{"formula": "Nb₂N₃", "sg": "Pnma", "xc": "r²SCAN", "real part of the relative permittivity at 633 nm": 14, "imaginary permittivity ε″ at 633 nm": 8.5}
{"formula": "NbVNiPt", "sg": "Pmmm", "xc": "r²SCAN", "real part of the relative permittivity at 633 nm": -12, "imaginary permittivity ε″ at 633 nm": 30}
{"formula": "Hf₂AuGa₃", "sg": "Cm", "xc": "r²SCAN", "real part of the relative permittivity at 633 nm": 6.4, "imaginary permittivity ε″ at 633 nm": 20}
{"formula": "Ca₂Ag₇Zn", "sg": "P4̄m2", "xc": "r²SCAN", "real part of the relative permittivity at 633 nm": -16, "imaginary permittivity ε″ at 633 nm": 8.7}
{"formula": "Sc₄Pd₂InGa", "sg": "R3̄m", "xc": "r²SCAN", "real part of the relative permittivity at 633 nm": 2.7, "imaginary permittivity ε″ at 633 nm": 9.0}
{"formula": "Y2HfRh3", "sg": "P-3m1", "xc": "r²SCAN", "real part of the relative permittivity at 633 nm": -1.9, "imaginary permittivity ε″ at 633 nm": 12}
{"formula": "Ga₆AlSn", "sg": "P4/mmm", "xc": "r²SCAN", "real part of the relative permittivity at 633 nm": -59, "imaginary permittivity ε″ at 633 nm": 25}
{"formula": "Pd₂Tl", "sg": "Pnma", "xc": "r²SCAN", "real part of the relative permittivity at 633 nm": -8.0, "imaginary permittivity ε″ at 633 nm": 17}
{"formula": "La₂Co₃RuP₄", "sg": "P4̄m2", "xc": "r²SCAN", "real part of the relative permittivity at 633 nm": 1.8, "imaginary permittivity ε″ at 633 nm": 20}
{"formula": "Ti₄InSn", "sg": "C2/m", "xc": "r²SCAN", "real part of the relative permittivity at 633 nm": 4.3, "imaginary permittivity ε″ at 633 nm": 23}
{"formula": "CaPt3Ga4", "sg": "P4/mmm", "xc": "r²SCAN", "real part of the relative permittivity at 633 nm": -13, "imaginary permittivity ε″ at 633 nm": 8.7}
{"formula": "Ni3AgSb8", "sg": "R-3", "xc": "r²SCAN", "real part of the relative permittivity at 633 nm": -4.2, "imaginary permittivity ε″ at 633 nm": 38}
{"formula": "TaNb14Sb", "sg": "P4/mmm", "xc": "r²SCAN", "real part of the relative permittivity at 633 nm": -6.1, "imaginary permittivity ε″ at 633 nm": 20}
{"formula": "PdCu₆Sn", "sg": "P6̄m2", "xc": "r²SCAN", "real part of the relative permittivity at 633 nm": -18, "imaginary permittivity ε″ at 633 nm": 18}
{"formula": "B2 YIn", "xc": "r²SCAN", "real part of the relative permittivity at 633 nm": -3.9, "imaginary permittivity ε″ at 633 nm": 26}
{"formula": "HfRuGa₅", "sg": "P4/mmm", "xc": "r²SCAN", "real part of the relative permittivity at 633 nm": 0.81, "imaginary permittivity ε″ at 633 nm": 19}
{"formula": "ScTi₃N₄", "sg": "Cmmm", "xc": "r²SCAN", "real part of the relative permittivity at 633 nm": -5.1, "imaginary permittivity ε″ at 633 nm": 2.2}
{"formula": "Zr3Ir2In3", "sg": "P-62m", "xc": "r²SCAN", "real part of the relative permittivity at 633 nm": 1.7, "imaginary permittivity ε″ at 633 nm": 27}
{"formula": "Sc6Pd5", "sg": "Cmmm", "xc": "r²SCAN", "real part of the relative permittivity at 633 nm": -5.6, "imaginary permittivity ε″ at 633 nm": 7.5}
{"formula": "LaMnAgSi2", "sg": "I-4m2", "xc": "r²SCAN", "real part of the relative permittivity at 633 nm": 6.1, "imaginary permittivity ε″ at 633 nm": 18}
{"formula": "Sc3RhIr2Sn3", "sg": "P-62m", "xc": "r²SCAN", "real part of the relative permittivity at 633 nm": 15, "imaginary permittivity ε″ at 633 nm": 16}
{"formula": "SrIrGa4", "sg": "Cmcm", "xc": "r²SCAN", "real part of the relative permittivity at 633 nm": -9.6, "imaginary permittivity ε″ at 633 nm": 20}
{"formula": "CaPtAl", "sg": "Pnma", "xc": "r²SCAN", "real part of the relative permittivity at 633 nm": -6.3, "imaginary permittivity ε″ at 633 nm": 13}
{"formula": "Mg₆AgAl₂", "sg": "P6̄2m", "xc": "r²SCAN", "real part of the relative permittivity at 633 nm": -30, "imaginary permittivity ε″ at 633 nm": 23}